Simulation summary

LaAc3Cr4O12 in Pm
functional: r2SCAN+U
electrons per atom (filled shells, Ac 6d): 1.1
band centre from the valence band top (filled shells, Ac 6d): -3.54 eV
electrons per atom (filled shells, Ac 5f): 0.4
band centre from the valence band top (filled shells, Ac 5f): -3.09 eV
electrons per atom (filled shells, O 2p): 4.9
band centre from the valence band top (filled shells, O 2p): -3.11 eV

Cs2SiB4O9 in C2, no. 5
functional: r2SCAN shifted to the HSE06 gap
refractive index at 589 nm (along b): 1.58
refractive index at 589 nm (at 61° from a): 1.58
refractive index at 589 nm (at 17° from c): 1.60

Cs5AsP4Se12 in P42/m, no. 84
functional: r2SCAN+rVV10
electrons per atom (filled shells, Se 4p): 4.6
band centre from the valence band top (filled shells, Se 4p): -2.09 eV

HgCd4Se5 in P3m1
functional: r2SCAN+rVV10
bulk modulus: 54 GPa